DFT results

Calculations on [Ga(C6H5N3)(H2O)5]³⁺ dissolved in water (octahedral, singlet, ligand bound by 1 ring N, protonated at ring N; ligand, in any protonation state: benzotriazole) with B3LYP-D4/C-PCM with no outer waters yield a bond length from Ga to the ligand's ring N of 2.011 Å, a shortest bond length from Ga to water of 2.007 Å and a longest bond length from Ga to water of 2.022 Å.